## HfPt<sub>3</sub>Si<sub>4</sub> (Pm, #6)
DFT (PBEsol) results
average distance from the Pt site to the atoms in its nearest-neighbour shell: 2.564 Å

## Pt5S (C2/m)
DFT (PBEsol) results
average distance from the Pt site to the atoms in its nearest-neighbour shell: 2.881 Å